DFT results

Q: What does DFT-r2SCAN give for cubic Pt4 Sr1 Tl1 (#216)?
A: The Vzz at the Pt nucleus is -26.4 ×10²¹ V/m² and the Pt-site field-gradient asymmetry parameter is 0.00.

Q: What does DFT-r2SCAN give for Hg2B12H12 (P21/c)?
A: The Vzz at the Hg nucleus is -56.5 ×10²¹ V/m², the Hg-site field-gradient asymmetry parameter is 0.19, the absolute value of the nuclear quadrupole coupling constant of mercury is 528 MHz and the highest-frequency Hg NQR line is 266 MHz.

Task: estimate the DFT-r2SCAN result for Sr5IrAu (C2/c).
Answer: Vzz at the Ir nucleus 3.77 ×10²¹ V/m², Ir-site field-gradient asymmetry parameter 0.96, absolute value of the nuclear quadrupole coupling constant of iridium 74.4 MHz, highest-frequency Ir NQR line 42.6 MHz, Vzz at the Au nucleus 7.25 ×10²¹ V/m² and Au-site field-gradient asymmetry parameter 0.61

Q: What does DFT-r2SCAN give for tetragonal Au1 Cu1 Zr4 (#123)?
A: The Vzz at the Au nucleus is -18.4 ×10²¹ V/m² and the Au-site field-gradient asymmetry parameter is 0.00.

Task: estimate the r2SCAN+rVV10 result for HgGa2Te2S2 (C2).
Answer: Vzz at the Hg nucleus -15.8 ×10²¹ V/m², Hg-site field-gradient asymmetry parameter 0.09, absolute value of the nuclear quadrupole coupling constant of mercury 148 MHz and highest-frequency Hg NQR line 74.2 MHz

Q: What does r2SCAN+rVV10 give for trigonal Au3 Cs1 Se2 (#164)?
A: The Vzz at the Au nucleus is -41.3 ×10²¹ V/m² and the Au-site field-gradient asymmetry parameter is 0.13.

Q: What does DFT-r2SCAN give for rhombohedral Li2 O6 Os1 Ti1 (#146)?
A: The Vzz at the Os nucleus is 9.48 ×10²¹ V/m² and the Os-site field-gradient asymmetry parameter is 0.29.

Q: What does DFT-r2SCAN give for La8AuGe5 (I-4)?
A: The Vzz at the Au nucleus is -38.7 ×10²¹ V/m², the Au-site field-gradient asymmetry parameter is 0.00, the absolute value of the nuclear quadrupole coupling constant of gold is 512 MHz and the highest-frequency Au NQR line is 256 MHz.

Task: estimate the DFT-r2SCAN result for monoclinic Hf1 Pd5 Pt6 (#10).
Answer: Vzz at the Hf nucleus -7.63 ×10²¹ V/m², absolute value of the nuclear quadrupole coupling constant of hafnium 622 MHz and highest-frequency Hf NQR line 122 MHz

Q: What does DFT-r2SCAN give for cubic Au4 La1 Sb1 (#216)?
A: The Vzz at the Au nucleus is -22.8 ×10²¹ V/m², the Au-site field-gradient asymmetry parameter is 0.00, the absolute value of the nuclear quadrupole coupling constant of gold is 301 MHz and the highest-frequency Au NQR line is 151 MHz.

Q: What does r2SCAN+rVV10 give for monoclinic Br6 K2 Os1 (#12)?
A: The Vzz at the Os nucleus is 34.7 ×10²¹ V/m² and the Os-site field-gradient asymmetry parameter is 0.10.

Q: What does DFT-r2SCAN give for Ce2OsN3 (Immm)?
A: The Vzz at the Os nucleus is -37.2 ×10²¹ V/m², the Os-site field-gradient asymmetry parameter is 0.77, the absolute value of the nuclear quadrupole coupling constant of osmium is 774 MHz and the highest-frequency Os NQR line is 424 MHz.

Task: estimate the DFT-r2SCAN result for hexagonal Al3 Ir2 La1 (#191).
Answer: Vzz at the Ir nucleus 3.13 ×10²¹ V/m² and Ir-site field-gradient asymmetry parameter 0.00

Q: What does DFT-r2SCAN give for Rb4OsO4 (I4/m)?
A: The Vzz at the Os nucleus is 29.9 ×10²¹ V/m² and the Os-site field-gradient asymmetry parameter is 0.00.

Task: estimate the DFT-r2SCAN result for tetragonal In1 Pt1 Y2 (#123).
Answer: Vzz at the Pt nucleus 3.65 ×10²¹ V/m² and Pt-site field-gradient asymmetry parameter 0.00

Q: What does r2SCAN+rVV10 give for tetragonal Cs2 Hg1 Te2 (#139)?
A: The Vzz at the Hg nucleus is -68.1 ×10²¹ V/m² and the Hg-site field-gradient asymmetry parameter is 0.00.

Q: What does r2SCAN+rVV10 give for rhombohedral Au1 I2 K1 (#166)?
A: The Vzz at the Au nucleus is -38.2 ×10²¹ V/m² and the Au-site field-gradient asymmetry parameter is 0.00.

Task: estimate the DFT-r2SCAN result for Ba3Ag4Ga2 (C2/m).
Answer: Vzz at the Ga nucleus 2.60 ×10²¹ V/m², Ga-site field-gradient asymmetry parameter 0.84, absolute value of the nuclear quadrupole coupling constant of gallium 10.8 MHz and highest-frequency Ga NQR line 5.98 MHz

Task: estimate the DFT-r2SCAN result for tetragonal Mn1 Pd1 Pt2 (#139).
Answer: Vzz at the Pt nucleus 2.08 ×10²¹ V/m² and Pt-site field-gradient asymmetry parameter 0.00

Q: What does DFT-r2SCAN give for ScAuIn (P63/mmc)?
A: The Vzz at the Au nucleus is -6.31 ×10²¹ V/m² and the Au-site field-gradient asymmetry parameter is 0.00.

Task: estimate the DFT-r2SCAN result for rhombohedral Au3 Pd3 Y2 (#155).
Answer: Vzz at the Au nucleus -25.3 ×10²¹ V/m², Au-site field-gradient asymmetry parameter 0.34, absolute value of the nuclear quadrupole coupling constant of gold 334 MHz and highest-frequency Au NQR line 170 MHz

Task: estimate the DFT-r2SCAN result for orthorhombic Al1 Au1 Nd1 (#62).
Answer: Vzz at the Au nucleus 8.13 ×10²¹ V/m², Au-site field-gradient asymmetry parameter 0.98, absolute value of the nuclear quadrupole coupling constant of gold 108 MHz and highest-frequency Au NQR line 61.8 MHz

Task: estimate the DFT-r2SCAN result for LaNiIr (Imma).
Answer: Vzz at the Ir nucleus -29.5 ×10²¹ V/m², Ir-site field-gradient asymmetry parameter 0.29, absolute value of the nuclear quadrupole coupling constant of iridium 583 MHz and highest-frequency Ir NQR line 295 MHz

Task: estimate the DFT-r2SCAN result for tetragonal Au2 In1 Sr3 (#123).
Answer: Vzz at the Au nucleus -1.59 ×10²¹ V/m², Au-site field-gradient asymmetry parameter 0.00, absolute value of the nuclear quadrupole coupling constant of gold 21.0 MHz and highest-frequency Au NQR line 10.5 MHz

Q: What does DFT-r2SCAN give for tetragonal In5 Pt1 Zr1 (#123)?
A: The Vzz at the Pt nucleus is 4.14 ×10²¹ V/m² and the Pt-site field-gradient asymmetry parameter is 0.00.

Q: What does r2SCAN+rVV10 give for triclinic C6H18CoHgN4Sb2Se5 (#2)?
A: The Vzz at the Hg nucleus is 22.7 ×10²¹ V/m², the Hg-site field-gradient asymmetry parameter is 0.57, the absolute value of the nuclear quadrupole coupling constant of mercury is 212 MHz and the highest-frequency Hg NQR line is 112 MHz.

Q: What does DFT-r2SCAN give for monoclinic Ag5 Ir2 La4 (#10)?
A: The Vzz at the Ir nucleus is 30.4 ×10²¹ V/m², the Ir-site field-gradient asymmetry parameter is 0.50, the absolute value of the nuclear quadrupole coupling constant of iridium is 600 MHz and the highest-frequency Ir NQR line is 312 MHz.

Q: What does r2SCAN+U+rVV10 give for monoclinic Cl5 Cu1 Hg1 K1 (#15)?
A: The Vzz at the Hg nucleus is -18.4 ×10²¹ V/m², the Hg-site field-gradient asymmetry parameter is 0.39, the absolute value of the nuclear quadrupole coupling constant of mercury is 172 MHz and the highest-frequency Hg NQR line is 88.1 MHz.

Q: What does r2SCAN+rVV10 give for AuTeSe4 (C2/m)?
A: The Vzz at the Au nucleus is 33.7 ×10²¹ V/m², the Au-site field-gradient asymmetry parameter is 0.13, the absolute value of the nuclear quadrupole coupling constant of gold is 445 MHz and the highest-frequency Au NQR line is 223 MHz.

Task: estimate the DFT-r2SCAN result for monoclinic Au2 Cu4 Pt3 (#12).
Answer: Vzz at the Au nucleus 13.4 ×10²¹ V/m², Au-site field-gradient asymmetry parameter 0.11, absolute value of the nuclear quadrupole coupling constant of gold 178 MHz and highest-frequency Au NQR line 89.1 MHz

Task: estimate the r2SCAN+rVV10 result for monoclinic Au1 Ba6 I3 Se2 (#12).
Answer: Vzz at the Au nucleus -0.74 ×10²¹ V/m², Au-site field-gradient asymmetry parameter 0.36, absolute value of the nuclear quadrupole coupling constant of gold 9.77 MHz and highest-frequency Au NQR line 4.99 MHz

Q: What does DFT-r2SCAN give for tetragonal Au1 Cu2 Zr3 (#99)?
A: The Vzz at the Au nucleus is -8.05 ×10²¹ V/m², the Au-site field-gradient asymmetry parameter is 0.00, the absolute value of the nuclear quadrupole coupling constant of gold is 106 MHz and the highest-frequency Au NQR line is 53.2 MHz.